DFT results

At the r2SCAN+rVV10 level, the etch step (*Si)2(*SiH)Si(OH) + H2O(g) → (*Si)(*SiH)Si(OH)2 + *SiH (H2O breaking the Si-Si back bond) on H-Si(100) surface (2×1, 1 H on each dimer atom) (A<sub>cell</sub> = 1.18 nm²) (remark: not checked against measurements) shows an energy change on adsorption of the intact reactant (negative if bound) of -0.51 eV, a reaction energy ΔE<sub>r</sub> (product relative to isolated reactants) of -0.37 eV and an E(product) − E(separated reactants) at the best site found of -0.43 eV.